Calculated properties

* Pd<sub>3</sub>Sn<sub>2</sub>(010) in Ibam, no. 72: the study of adsorption in HSE06 (starting from r2SCAN's structures) HSE06 ΔE<sub>ads</sub>(H) 0.15 eV, E<sub>ads</sub> of CO (HSE06) -0.281 eV, HSE06 adsorption energy difference E<sub>ads</sub>(H) − E<sub>ads</sub>(CO) 0.43 eV
* WRh<sub>3</sub>(0001) in P6<sub>3</sub>/mmc, no. 194: the study of adsorption in HSE06 (starting from r2SCAN's structures) HSE06 ΔE<sub>ads</sub>(H) -0.929 eV
* ZrTiN<sub>2</sub>(10-14) in R-3m, no. 166: the study of adsorption in HSE06 (starting from r2SCAN's structures) HSE06 ΔE<sub>ads</sub>(H) -0.19 eV, HSE06 ΔE<sub>ads</sub>(S) -1.50 eV, hydrogen adsorption energy minus sulfur adsorption energy with the HSE06 hybrid functional 1.31 eV
* La<sub>2</sub>Rh<sub>4</sub>Bi<sub>3</sub>(110) in Cmce, no. 64: the study of adsorption in HSE06 (starting from r2SCAN's structures) HSE06 ΔE<sub>ads</sub>(H) -0.74 eV, E<sub>ads</sub> of CO (HSE06) -2.183 eV, HSE06 adsorption energy difference E<sub>ads</sub>(H) − E<sub>ads</sub>(CO) 1.45 eV
* Sr3Bi2O in Cmcm, (150) surface: the study of adsorption in HSE06 (starting from r2SCAN's structures) HSE06 ΔE<sub>ads</sub>(H) -0.40 eV
* Cu2CdSiSe4 in Pmn21, (010) surface: the study of adsorption in HSE06 (starting from r2SCAN's structures) HSE06 ΔE<sub>ads</sub>(H) 1.50 eV
* ZrSnSe4 in P2/m, (001) surface, slab: large: the study of adsorption in HSE06 (starting from r2SCAN+rVV10's structures) HSE06 ΔE<sub>ads</sub>(H) 0.22 eV
* MAX-phase Zr<sub>2</sub>GaC(0001): the study of adsorption in HSE06 (starting from r2SCAN's structures) HSE06 ΔE<sub>ads</sub>(H) -1.59 eV, HSE06 ΔE<sub>ads</sub>(N) -2.75 eV, hydrogen adsorption energy minus nitrogen adsorption energy with the HSE06 hybrid functional 1.161 eV